r2SCAN+rVV10 shifted to the HSE06 gap run on SnGeTe2 (Pnma) finished: long-wavelength index of refraction = 3.90, electronic dielectric constant = 15.2, n(589 nm) = 4.94, birefringence in the long-wavelength limit = 0.341, birefringence at 589 nm = 1.914, photon energy at which the direct absorption coefficient reaches 1 μm⁻¹ = 0.99 eV
r2SCAN+rVV10 run on monoclinic C4H6NiS6 (P21/c) finished: effective mass of electrons = 3.10 m_e
r2SCAN+rVV10 run on BaTiSe3 (Cmc21) finished: intraband plasma frequency = 0.63 eV, root mean square (RMS) electron velocity on the Fermi surface = 2.76 ×10⁵ m/s, electrical resistivity times electron MFP = 357 ×10⁻¹⁶ Ω m², lowest plasma frequency ωp = 0.56 eV, Drude plasma energy (maximum over directions) = 0.74 eV, best-axis ρλ = 268 ×10⁻¹⁶ Ω m²
DFT-r2SCAN run on cubic EuPtGe (P213) finished: Eu 5d PDOS per atom integrated over occupied states = 1.5, EF-referenced center of mass of the occupied Eu 5d partial DOS = -2.95 eV, Eu 4f PDOS per atom integrated over occupied states = 6.8, EF-referenced center of mass of the occupied Eu 4f partial DOS = -0.27 eV, Pt 5d PDOS per atom integrated over occupied states = 9.0, EF-referenced center of mass of the occupied Pt 5d partial DOS = -3.69 eV
r2SCAN+rVV10 run on tetragonal Cs2USe2Br2 (I4/mmm) finished: density of states effective mass for electrons = 3.4 m_e, electron effective density of states (Nc) at room temperature = 1.6e+20 per cm³, splitting between the lowest CB and the next like-spin CB = 0.23 eV, hole effective mass mp* = 13 m_e, valence-band density-of-states effective mass = 9.4 m_e, effective density of states in the valence band at room temperature = 7.2e+20 per cm³
r2SCAN+rVV10 run on monoclinic C10H12N2 (P21/c) finished: principal EFG component Vzz at the N site = -4.84 ×10²¹ V/m², ηQ(N) = 0.21, magnitude of CQ(N) = 2.39 MHz, highest-frequency N NQR line = 1.92 MHz
DFT-r2SCAN run on krauskopfite (BaSi2O4(OH)2·2H2O) finished: energy separation between the two highest valence bands = 0.00 eV
DFT-r2SCAN run on hexagonal Hf3Sn (P63/mmc) finished: average Hf Bader charge = 0.47 e, average Sn Bader charge = -1.40 e